Simulation summary

AlN, complex of Zr substituting for Al and C substituting for N, charge +1, spin 1/2, about C3v symmetry, nucleus: N with 4 Al at 1.90 to 1.96 Å, 5.08 Å from the atom with the most spin by PBEsol on HSE06 geometries → isotropic part of the nitrogen-14 hyperfine tensor 0.77 MHz, ¹⁴N anisotropic hyperfine constant b (A∥ = a + 2b) 0.72 MHz, ¹⁴N NQCC 0.55 MHz, spin density integrated over the atom's Voronoi cell 0.014 electrons
GaN, complex of a vacant N site and Mn substituting for Ga, charge +2, spin 3/2, about Cs symmetry, nucleus: N with 1 Mn at 1.91 Å and 3 Ga at 1.98 to 1.99 Å, 1.91 Å from the atom with the most spin by PBEsol on HSE06 geometries (remark: may be spin-contaminated) → isotropic part of the nitrogen-14 hyperfine tensor -3.08 MHz, ¹⁴N anisotropic hyperfine constant b (A∥ = a + 2b) -1.49 MHz, ¹⁴N NQCC 0.76 MHz, spin density integrated over the atom's Voronoi cell 0.001 electrons
h-BN, complex of N on the B site and B on the N site, at the measured lattice, charge +1, spin 1/2, about Cs symmetry, nucleus: N with 3 B at 1.44 to 1.50 Å, 2.65 Å from the atom with the most spin by DFT-HSE06 → isotropic part of the nitrogen-14 hyperfine tensor 2.19 MHz, ¹⁴N anisotropic hyperfine constant b (A∥ = a + 2b) 2.55 MHz, ¹⁴N NQCC 0.25 MHz, quadrupole asymmetry parameter 0.82, spin density integrated over the atom's Voronoi cell 0.048 electrons, l = 0 projected spin population in the atom's PAW sphere 0.001 electrons